According to r2SCAN, an O atom (bonded to 2 Ga and 1 Zn; 2.84 Å from the defect) at an O vacancy holding one H (charge +1; as H on metal; the missing O was bonded to 1 In, 1 Ga and 2 Zn; nearest metals Ga at 1.9 Å, Zn at 2.1 Å, Zn at 2.5 Å, In at 2.6 Å and Ga at 3.5 Å) in non-crystalline InGaZnO4 formed by cooling at 3 kelvin per picosecond (remark: such values missed their lab check; a learned potential made the glass) has a quadrupole coupling C_Q of ¹⁷O of 4.08 MHz and a field-gradient asymmetry η of 0.44.